α-cristobalite SiO2(101) with 4.9 single silanols per nm², band of the antisymmetric Mo-Cl stretch of Cl bonded to Mo (the higher in wavenumber of 2 such; one mode per cell) at the reacting site before the step O-MoCl4* + AlMe3 → O-MoMeCl3* + AlMe2Cl (earlier: MoCl5 binds at O-H and loses Cl as HCl), 1.6 nm² cell / r2SCAN+rVV10 (remark: such values missed their lab check in r2SCAN+rVV10) / harmonic wavenumber: 434 cm^-1
monoclinic HfO2 [P21/c], Mg on Hf's site next to Si on Hf's site, charge -1, spin 1/2, about C1 symmetry, nucleus: Mg with 6 O at 2.06 to 2.30 Å, part of the defect, 3.1 Å from the atom with the most spin / PBEsol on HSE06 geometries (remark: this charge is never the stable one; the isotropic part lacks core polarization) / isotropic HFCC of magnesium-25: 0.00 MHz / anisotropic ²⁵Mg hyperfine coupling constant b (A∥ = a + 2b): -0.12 MHz